According to DFT (PBEsol), diffusion of the pair of substitutional Ti and a vacancy on Ni sites along the Σ5 (310)[001] symmetric tilt grain boundary in CsCl-type NiAl (remark: not checked against measurements) has an energy of the defect at the boundary minus that of the same defect in bulk NiAl of -1.94 eV.